First-principles data

With DFT (r2SCAN), we obtain for GaYbLiF6 (P-31c, No. 163) a ΔEf of -3.4 eV atom⁻¹. Calculations on Ba5As2PO (Cmc2_1, No. 36) with r2SCAN+rVV10 yield a ΔEf of -1.6 eV atom⁻¹. With DFT (r2SCAN), we obtain for HoRh2 (Fd-3m) a ΔEf of -0.8 eV atom⁻¹. With DFT (r2SCAN), we obtain for RhNi3Ca2P4 (P-4m2, No. 115) a ΔEf of -0.9 eV atom⁻¹. Calculations on La2Pd2Al (P4/mbm) with DFT (r2SCAN) yield a ΔEf of -0.8 eV atom⁻¹. With DFT (r2SCAN), we obtain for Al4Ga3Sr (P4/mmm, No. 123) a ΔEf of -0.2 eV atom⁻¹. Calculations on Ag5CuLa6 (Cmmm, No. 65) with DFT (r2SCAN) yield a ΔEf of -0.2 eV atom⁻¹. With DFT (r2SCAN), we obtain for Pt2ScSr (R-3m, No. 166) a ΔEf of -1.0 eV atom⁻¹. With DFT (r2SCAN), we obtain for ZnPt14Pd (Amm2, No. 38) a ΔEf of -0.1 eV atom⁻¹. Calculations on ZrSiTe4 (Cmc2_1, No. 36) with r2SCAN+rVV10 yield a ΔEf of -0.6 eV atom⁻¹. Calculations on BiPdRh (P4/nmm, No. 129) with DFT (r2SCAN) yield a ΔEf of -0.2 eV atom⁻¹. Calculations on Al7Ir5Ca6 (P6_3/mcm, No. 193) with DFT (r2SCAN) yield a ΔEf of -0.7 eV atom⁻¹. With DFT (r2SCAN), we obtain for BaCaLa (P4/nmm) a ΔEf of 0.0 eV atom⁻¹. Calculations on RaCN2 (R-3m, No. 166) with DFT (r2SCAN) yield a ΔEf of -0.8 eV atom⁻¹. With DFT (r2SCAN), we obtain for RhGeSe (P2_1, No. 4) a ΔEf of -0.5 eV atom⁻¹. Calculations on FeNi2Cu (I4/mmm) with DFT (r2SCAN) yield a ΔEf of -0.1 eV atom⁻¹. Calculations on HfPtCuIn (F-43m) with DFT (r2SCAN) yield a ΔEf of -0.6 eV atom⁻¹. With DFT (r2SCAN), we obtain for RhCu2Zn4 (Cmmm) a ΔEf of -0.2 eV atom⁻¹. With DFT (r2SCAN), we obtain for Cu4Pd3Sc2 (C2/m, No. 12) a ΔEf of -0.5 eV atom⁻¹. Calculations on La2Mg4PdAg (Amm2) with DFT (r2SCAN) yield a ΔEf of -0.4 eV atom⁻¹. Calculations on La3SbAs (Pnma, No. 62) with r2SCAN+rVV10 yield a ΔEf of -1.3 eV atom⁻¹. Calculations on SnTiS3 (Pnma, No. 62) with r2SCAN+rVV10 yield a ΔEf of -1.1 eV atom⁻¹. With DFT (r2SCAN), we obtain for Cu2Ni (Cmcm, No. 63) a ΔEf of 0.0 eV atom⁻¹. Calculations on NaInP2O7 (P21/c) with DFT (r2SCAN) yield a ΔEf of -2.4 eV atom⁻¹.